Computed values

Within r2SCAN shifted to the HSE06 gap, O6 Pt1 Sr2 Ti1 [P21/c, #14] is found to have a b-axis refractive index at 589 nm of 2.48, a refractive index at 7° from [001] at a wavelength of 589 nm of 2.48 and a RI at 589 nm (almost normal to the bc plane) of 2.49.
Within r2SCAN+rVV10 shifted to the HSE06 gap, Cr1 F2 S6 [C2/m, #12] is found to have a refractive index at 589 nm for light polarized nearly perpendicular to the ab plane of 2.13, a b-axis refractive index at 589 nm of 2.46 and a principal refractive index at 589 nm (3° from a) of 2.89.